First-principles data

the BH2OH adsorbate on Mo(321) was studied in optB88-vdW//rev-vdW-DF2 (remark: the same calculation in rev-vdW-DF2 missed its lab check on binding energies), where its Gibbs adsorption energy within the harmonic approximation at 200 °C and 10 Pa equals -0.71 eV, its Gibbs adsorption energy within the harmonic approximation at 300 °C and 10 Pa equals -0.45 eV and its Gibbs adsorption energy within the harmonic approximation at 400 °C and 10 Pa equals -0.18 eV.

cyclo-CH2CH2CH2CH2CHCH_ads at the Pt(111) surface was studied in rev-vdW-DF2 (remark: this method missed its lab check on binding energies), where its Gibbs adsorption energy within the harmonic approximation at 200 °C and 10 Pa equals -0.19 eV, its Gibbs adsorption energy within the harmonic approximation at 300 °C and 10 Pa equals 0.08 eV and its Gibbs adsorption energy within the harmonic approximation at 400 °C and 10 Pa equals 0.34 eV.

the HN(CH3)2/TiSi2(021) adsorption system (C49 phase, Si outermost layer, axes ordered a < c < b) was studied in optB88-vdW//rev-vdW-DF2 (remark: the same calculation in rev-vdW-DF2 missed its lab check on binding energies), where its Gibbs adsorption energy within the harmonic approximation at 200 °C and 10 Pa equals 0.15 eV, its Gibbs adsorption energy within the harmonic approximation at 300 °C and 10 Pa equals 0.41 eV and its Gibbs adsorption energy within the harmonic approximation at 400 °C and 10 Pa equals 0.65 eV.

Within rev-vdW-DF2, SiH4 on the silicon-terminated IrSi(011) surface, Miller index referred to axes b < a < c (remark: this method missed its lab check on binding energies; some starts fell apart, so it may be short-lived) is found to have a Gibbs adsorption energy within the harmonic approximation at 200 °C and 10 Pa of 0.70 eV, a Gibbs adsorption energy within the harmonic approximation at 300 °C and 10 Pa of 0.89 eV and a Gibbs adsorption energy within the harmonic approximation at 400 °C and 10 Pa of 1.06 eV.

Within r2SCAN+rVV10//rev-vdW-DF2, AlCpCl2 adsorbed on Al-terminated Al3Ta(110) (remark: the same calculation in rev-vdW-DF2 missed its lab check on binding energies) is found to have a Gibbs adsorption energy within the harmonic approximation at 200 °C and 10 Pa of -1.08 eV, a Gibbs adsorption energy within the harmonic approximation at 300 °C and 10 Pa of -0.80 eV and a Gibbs adsorption energy within the harmonic approximation at 400 °C and 10 Pa of -0.53 eV.

Al(hfac)I2 adsorbed on Al-terminated θ-CuAl2(001) (hfac: hexafluoroacetylacetonate) was studied in rev-vdW-DF2 (remark: this method missed its lab check on binding energies; an adsorbate has partly split; some starts fell apart, so it may be short-lived), where its Gibbs adsorption energy within the harmonic approximation at 200 °C and 10 Pa equals -1.51 eV, its Gibbs adsorption energy within the harmonic approximation at 300 °C and 10 Pa equals -1.20 eV and its Gibbs adsorption energy within the harmonic approximation at 400 °C and 10 Pa equals -0.90 eV.

SiF2 adsorbed on Si-terminated PtSi(011) (axes b < a < c) was studied in r2SCAN+rVV10//rev-vdW-DF2 (remark: the same calculation in rev-vdW-DF2 missed its lab check on binding energies), where its Gibbs adsorption energy within the harmonic approximation at 200 °C and 10 Pa equals -0.98 eV, its Gibbs adsorption energy within the harmonic approximation at 300 °C and 10 Pa equals -0.73 eV and its Gibbs adsorption energy within the harmonic approximation at 400 °C and 10 Pa equals -0.47 eV.

Within rev-vdW-DF2, SiI3N(C(CH3)(NCH3))(CH3) on the NiSi(111) surface terminated by both Ni and Si (remark: this method missed its lab check on binding energies; a lower, chelated state may have been missed; some starts fell apart, so it may be short-lived) is found to have a Gibbs adsorption energy within the harmonic approximation at 200 °C and 10 Pa of 0.45 eV, a Gibbs adsorption energy within the harmonic approximation at 300 °C and 10 Pa of 0.80 eV and a Gibbs adsorption energy within the harmonic approximation at 400 °C and 10 Pa of 1.14 eV.

SiHCl3 adsorbed on tetragonal MoSi2(110) with mixed Mo/Si termination was studied in RPBE//rev-vdW-DF2 (remark: the same calculation in rev-vdW-DF2 missed its lab check on binding energies), where its Gibbs adsorption energy within the harmonic approximation at 200 °C and 10 Pa equals 0.56 eV, its Gibbs adsorption energy within the harmonic approximation at 300 °C and 10 Pa equals 0.81 eV and its Gibbs adsorption energy within the harmonic approximation at 400 °C and 10 Pa equals 1.06 eV.

Within optB88-vdW//rev-vdW-DF2, SiH3CH2CHCH2 on Co/Si-terminated CoSi(100) (remark: the same calculation in rev-vdW-DF2 missed its lab check on binding energies; some starts fell apart, so it may be short-lived) is found to have a Gibbs adsorption energy within the harmonic approximation at 200 °C and 10 Pa of -0.66 eV, a Gibbs adsorption energy within the harmonic approximation at 300 °C and 10 Pa of -0.37 eV and a Gibbs adsorption energy within the harmonic approximation at 400 °C and 10 Pa of -0.07 eV.

Within optB88-vdW//rev-vdW-DF2, SiH3N(C(CH3)(NCH(CH3)2))(CH(CH3)2)/NiSi2(111) (Si-terminated) (remark: the same calculation in rev-vdW-DF2 missed its lab check on binding energies) is found to have a Gibbs adsorption energy within the harmonic approximation at 200 °C and 10 Pa of 0.56 eV, a Gibbs adsorption energy within the harmonic approximation at 300 °C and 10 Pa of 0.85 eV and a Gibbs adsorption energy within the harmonic approximation at 400 °C and 10 Pa of 1.13 eV.

NH3 adsorbed on Si-terminated CoSi2(111) was studied in RPBE//rev-vdW-DF2 (remark: the same calculation in rev-vdW-DF2 missed its lab check on binding energies), where its Gibbs adsorption energy within the harmonic approximation at 200 °C and 10 Pa equals 0.68 eV, its Gibbs adsorption energy within the harmonic approximation at 300 °C and 10 Pa equals 0.90 eV and its Gibbs adsorption energy within the harmonic approximation at 400 °C and 10 Pa equals 1.12 eV.